{"compound": "pristine Si(001)(2×1)", "system": "band of the Ge-Si stretch of SiH bonded to two Cl and Ge (one mode per cell) at the reacting site after the step SiH2Cl2(g) → SiHCl2* + H* (at neighbouring atoms of two dimers in one row (bare Ge and bare Ge)), simulation cell of 2.4 nm²", "method": "DFT (PBEsol)", "remark": "not checked against measurements; the product may have lower forms", "absolute IR intensity A per cell (E-field perpendicular to the surface) [km/mol]": 0.2}
{"compound": "Ru(0001) with a quarter monolayer of I", "method": "DFT (PBEsol)", "remark": "the added element's arrangement is assumed", "WF [eV]": 4.0}
{"compound": "bare Pd(100) slab", "system": "recoil ejection of Pd from the surface, topmost Pd atom kicked along the outward surface normal, bonded by 8 Pd-Pd bonds, 1.21 nm² supercell, T = 0 K", "method": "RPBE on r2SCAN geometries", "remark": "the same calculation in r2SCAN missed its lab check on differences between elements' cohesive energies", "neutral Pd removal energy at frozen geometry [eV]": 3.60}
{"compound": "GaN(0001), with H on three in four of the top Ga atoms", "system": "recoil ejection of N from the surface, T = 0 K, cell area A = 1.05 nm², E_recoil = 11.93 eV, outward and ⊥ surface, N bound to 4 substrate Ga atoms, height −2.31 Å relative to the topmost atom, single trajectory", "method": "r2SCAN molecular dynamics", "potential energy gained by the system at time 50.73 fs [eV]": 8.03, "potential energy gained by the system at time 67.12 fs [eV]": 10.07, "potential energy gained by the system at time 87.45 fs [eV]": 8.92}